1. thermal ALD of CuAl2 on Al-terminated θ-CuAl2(001) from Cu(hfac)(cod), then AlI3, then H2, doses: 10 Pa for 2 s then 100 Pa for 10 s then 100 Pa for 10 s, with 5 s purges, cod: 1,5-cyclooctadiene, hfac: hexafluoroacetylacetonate: a mean-field microkinetic model on r²SCAN+rVV10//rev-vdW-DF2 (worse than guessing on published processes) (remark: this model missed its lab check; the precursor already loosens a ligand as it lands; the model has no sink for the precursor's carbon, so any that stays limits growth; saturation is unsure, as dense layers rebuild the surface; no growth of CuAl2, with solid Al2O3 favoured; that may be false, as this functional puts deposition too far uphill; not yet steady) net Al GPC at 200 °C 0.00 atoms/nm², net Cu GPC at 200 °C 0.015 atoms/nm²
2. thermal ALD of Ni2Al3 on Al-terminated Ni2Al3(10-11) from NiCp(NO), then Al(CH3)2Cl, then H2, doses: 10 Pa for 2 s then 100 Pa for 10 s then 100 Pa for 10 s, with 5 s purges: a mean-field microkinetic model on optB88-vdW//rev-vdW-DF2 (worse than guessing on published processes) (remark: this model missed its lab check; growth from the precursor alone may be false; the model has no sink for the precursor's carbon, so any that stays limits growth; saturation is unsure, as dense layers rebuild the surface; no growth of Ni2Al3, with solid AlN favoured; that may be false, as this functional puts deposition too far uphill; not yet steady) net Al GPC at 300 °C 0.049 atoms/nm², net Ni GPC at 300 °C 0.00 atoms/nm²
3. thermal ALD of RuAl on Al/Ru-terminated RuAl(110) from Ru(chd)(CO)3, then AlH(CH3)2, doses: 10 Pa for 2 s then 100 Pa for 10 s, with 5 s purges, chd: 1,3-cyclohexadiene: a mean-field microkinetic model on optB88-vdW//rev-vdW-DF2 (worse than guessing on published processes) (remark: this model missed its lab check; growth from the precursor alone may be false; the model has no sink for the precursor's carbon, so any that stays limits growth; no growth of RuAl, with solid C favoured; that may be false, as this functional puts deposition too far uphill) net Al GPC at 400 °C 0.0080 atoms/nm², net Ru GPC at 400 °C 0.00 atoms/nm²